Computed values

At the AM05 level, the (0 0 1) surface of orthorhombic Au6Ag5In (space group Immm, #71) (6.1 Å thick) shows a work function of 4.44 eV.
At the WC level, the (1 1 0) surface of cubic PdNiSb (space group F-43m, #216) (8.3 Å thick) shows a work function of 4.70 eV.
According to HSE06, the (1 1 0) surface of tetragonal TiNi2Cu (space group P4/mmm, #123) (6.4 Å thick) has a work function of 4.59 eV.
According to r²SCAN, the (001) surface of YP5 (space group P21/m) (5.2 Å film) has a work function of 4.75 eV.
At the PBEsol+D3 level, the (0 1 0) surface of monoclinic Cd5ZnO6 (space group C2/m, #12) (14.7 Å thick) shows a work function of 4.62 eV.
According to GGA-PBEsol, the (100) surface of CrB-type ScSi (space group Cmcm) (4.0 Å film) has a work function of 3.98 eV.
At the GGA-PBEsol level, a film with its surfaces parallel to the (100) planes of ScPd7Ge2 (thickness: approx. 8 Å, indexing: ordered cell, substitution: Cu for outermost Pd) (remark: doubtful: the cells may differ in a second way, such as a distortion that only some of them made, so their differences needn't come from the stated change) shows a work function of 4.39 eV.
At the HSE12s level, the (0001) surface of trigonal La2Pd6B (space group P-3m1, #164) (10.6 Å thick) shows a work function of 3.61 eV.
According to GGA-PBEsol, the (1 0 0) surface of monoclinic KAgF5 (space group C2/m, #12) (4.2 Å thick) has a work function of 8.53 eV.
According to GGA-PBEsol, the (0001) surface of rhombohedral MnFe2Ni2 (space group R-3m, #166) (12.0 Å thick) has a work function of 4.71 eV.
According to HSE06, the (001) surface of B19 MoRh (space group Pmma) (14.3 Å film) has a work function of 4.76 eV.
At the r2SCAN+SOC level, the (1 1 0) surface of tetragonal CaLa4Y (space group P4/mmm, #123) (10.4 Å thick) shows a work function of 2.77 eV.